We ran r²SCAN with HSE06 band edges on the O_i defect in tetragonal BaZrO3 (space group #140) (growth conditions giving the lowest defect formation energy) (remark: further charges may be stable) and found that its E_f(q = 0, EF = E_VBM) is 2.08 eV, its E_f(q = -1, EF = E_VBM) is 4.73 eV and its E_f(q = -2, EF = E_VBM) is 7.12 eV.
We ran r²SCAN with HSE06 band edges on the Cl_O defect in triclinic Bi2S6O21 (space group #2) (2i site at (0.23, 0.7, 0.03), under the growth conditions most favorable for the defect) and found that its E_f(q = +1, EF = E_VBM) is -1.08 eV, its E_f(q = 0, EF = E_VBM) is 2.61 eV and its E_f(q = -1, EF = E_VBM) is 5.17 eV.
We ran r²SCAN with HSE06 band edges on the F_i defect in orthorhombic Rb2MoO2F4 (space group #40) (growth conditions giving the lowest defect formation energy) and found that its E_f(q = +1, EF = E_VBM) is 1.04 eV, its E_f(q = 0, EF = E_VBM) is 1.96 eV and its E_f(q = -1, EF = E_VBM) is 4.74 eV.
We ran r²SCAN with HSE06 band edges on the K_Ba defect in hexagonal Ba3(BO3)As (space group #194) (Wyckoff position 4f (1/3, 2/3, 0.6), most favorable growth conditions for the defect) (remark: further charges may be stable) and found that its E_f(q = 0, EF = E_VBM) is 0.62 eV and its E_f(q = -1, EF = E_VBM) is 0.91 eV.
When the O_As defect in monoclinic ZnInGeAs3 (space group #8) (lattice site 2a (0.83 0 0.6), growth environment most favourable for its incorporation) is calculated with r²SCAN+rVV10 with HSE06 band edges, the E_f(q = +1, EF = E_VBM) is 1.51 eV, the E_f(q = 0, EF = E_VBM) is 1.81 eV and the E_f(q = -1, EF = E_VBM) is 2.23 eV.
When the Cl_O defect in monoclinic C2H5NaO6P2Zn (space group #14) (4e site (0.38, 0.54, 0.08), in equilibrium with the decomposition products of the host) is calculated with r²SCAN+rVV10 with HSE06 band edges, the E_f(q = +1, EF = E_VBM) is -1.66 eV, the E_f(q = 0, EF = E_VBM) is 2.53 eV and the E_f(q = -1, EF = E_VBM) is 6.15 eV.
We ran r²SCAN with HSE06 band edges on the N_S defect in monoclinic CaAgScS3 (space group #11) (2e site, x = 0.57, y = 0.25, z = 0.37, in the growth limit that most favours the defect) and found that its E_f(q = 0, EF = E_VBM) is 2.93 eV and its E_f(q = -1, EF = E_VBM) is 2.95 eV.
When the O_i defect in ZnAl2O4 spinel (growth conditions giving the lowest defect formation energy) is calculated with r²SCAN with HSE06 band edges, the E_f(q = +1, EF = E_VBM) is 2.88 eV, the E_f(q = 0, EF = E_VBM) is 3.92 eV, the E_f(q = -1, EF = E_VBM) is 7.79 eV and the E_f(q = -2, EF = E_VBM) is 12.31 eV.